First-principles data

Formula; Space group; Case; Theory; Remark; Static dielectric constant
Rb2AuCuSe2; C2/m, #12; on the lattice of Cs2AuCuSe2; DFT (PBEsol); -; 10.7
Ca3Ga2O6; I4/mmm, #139; at 6 GPa; DFT (PBEsol); -; 36.5
Cs2VOF5; I4mm; -; r2SCAN meta-GGA; -; 5.9
YInSc2Al2N6; Cm, #8; +3% shear strain between [001] and [010]; DFT (PBEsol); -; 42.9
BaMg2O3; Immm, #71; at 4 GPa; r2SCAN meta-GGA; -; 13.7
BeCd3Te4; Amm2, #38; -; r2SCAN meta-GGA; -; 10.6
ordered Sn0.5Si0.5O2; P2/c, #13; -; DFT (PBEsol); -; 12.9
Al3P2As; Imm2; -; DFT (PBEsol); -; 10.9
PbCdSSe; R3m, #160; -; DFT (PBEsol); doubtful; 62.7
Cs3RbNa4Se2Te2; I4mm; -; r2SCAN meta-GGA; -; 8.3
K3RbAg2Bi2; Pm; -; r2SCAN meta-GGA; -; 11.9
LiBeP; P63/mmc; -; DFT (PBEsol); -; 22.4